When AuLa4PdSn8 (Cm) is calculated with DFT-r2SCAN, the volumetric mass density is 7.744 g/cm^3, the mean nearest-neighbor separation is 2.894 Å, the a is 9.063 Å, the b lattice parameter is 9.021 Å, the unit-cell edge length c is 9.755 Å and the lattice parameter β (conventional cell) is 103.4 °. We ran OFR2 on GeSSb4Te6 (P-3m1) (remark: doubtful: it includes the strain energy of another functional's geometry) and found that its E_form is -0.14 eV atom⁻¹. When Pd3RuTe6 (Cm) is calculated with DFT-PBEsol, the E_form is -0.21 eV atom⁻¹. We ran DFT-r2SCAN on C3H12AlN (R3m) (biaxial ε∥ = +3.6%, (11-20) plane) and found that its calculated min. direct gap is 5.902 eV. We ran LAK on AuCuFe2O4 (P-6m2) (+2.4% biaxial (0001) strain at constant perpendicular cell length) and found that its max. atomic spin moment ms is 4.148 μB. When C9H8ClNO3 (P-1) (under an applied pressure of 6 GPa) is calculated with GW (G0W0 from r2SCAN), the calculated min. direct gap is 5.035 eV. We ran DFT-PBEsol on perovskite LaLuO3 (biaxial ε∥ = -1.2%, (100) plane) and found that its calculated energy band gap is 4.12 eV. In experiments on unstrained LaLuO3 (perovskite, Pnma), the optical gap is 5.6 eV. When CoFeGe4Y2 (P1) is calculated with N12 (remark: doubtful: it includes the strain energy of another functional's geometry), the E_form is -0.72 eV atom⁻¹. We ran PET-OMat-S (machine-learned potential) on Ag4BiCs4Sb3Tl4 (R3m) (remark: without LO-TO splitting) and found that its highest Γ-point phonon frequency is 137 cm-1. When Ta2WVTe8 (P3m1) (+0.8% biaxial strain in the (0001) plane) is calculated with DFT-HSE06 (remark: doubtful: the k-mesh, or the interpolation on it, may be too coarse), the total magnetic moment per atom is 0.17 μ_B/atom. We ran DFT-PBEsol on Pt6Cu8SnPb (P-1) (-1% biaxial strain in the (001) plane) and found that its D(E) averaged from about 0.4 eV below to about 0.4 eV above EF is 0.347 states/eV per atom, its strain energy is 2.071 meV atom⁻¹ and its mean in-plane stress σ∥ (positive = tensile) is -2.391 GPa. We ran MS0 on O12Sc6W (R-3) (biaxial ε∥ = -2.4%, (0001) plane) and found that its calculated min. direct gap is 3.749 eV. When AgAu (P4/nmm) is calculated with DFT-HSE06, the D(E) averaged from about 0.2 eV below to about 0.2 eV above EF is 0.242 states/eV per atom. We ran MACE-MPA-0 (machine-learned potential) on Ni2AuAl4 (R-3m) and found that its Hill-averaged shear modulus GH is 34.66 GPa, its Young's modulus (Voigt–Reuss–Hill average) is 93.38 GPa, its elastic tensor component C11 is 127.9 GPa, its elastic tensor component C12 is 81.08 GPa, its elastic tensor component C13 is 77.10 GPa and its elastic tensor component C33 is 205.4 GPa. We ran rigid-ion Morse (force field) on ilmenite O3SnZn (under uniaxial strain of -2% in the [0001] direction) and found that its strain energy is 2.876 meV atom⁻¹ and its tension-positive uniaxial stress is -4.135 GPa. We ran HSE06+BSE on Al2Mg3O8Si (Cm) (biaxial ε∥ = +1%, (010) plane) and found that its refractive index n at 589 nm with electron-hole interaction is 1.790. When Be3S2Te2Zn (P3m1) is calculated with DFT-PBEsol, the E_form is -0.54 eV atom⁻¹. We ran DFT-HSE06 on AlGaN2 (R-3m) and found that its calculated energy band gap is 3.80 eV. When GeS7SeSn3 (R3m) is calculated with DFT-PBEsol, the CBM effective mass is 0.44 m₀. When Al3P2As (Immm) is calculated with SevenNet-l3i5 (machine-learned potential) (remark: without LO-TO splitting), the highest Γ-point phonon frequency is 299 cm-1. We ran MS0 on As2GaIn4P3 (Imm2) (remark: doubtful: it includes the strain energy of another functional's geometry) and found that its E_form is -0.26 eV atom⁻¹. When Ag4PtSr (P-6m2) is calculated with DFT-PBEsol, the volumetric mass density is 9.839 g/cm^3, the mean nearest-neighbor separation is 2.838 Å, the a is 5.539 Å, the unit-cell edge length c is 4.536 Å and the average Ag-site bond length (first coordination sphere) is 2.773 Å. When OSeZn2 (P-4m2) is calculated with DFT (LDA), the K0 is 111 GPa. When La4NiPt3Sn2 (Cm) (biaxial ε∥ = -1%, (010) plane) is calculated with SevenNet-l3i5 (machine-learned potential) (remark: doubtful: it relaxed to a cell whose proportions differ from the given one's by over 8%), the volume is 24.7 Å3/atom.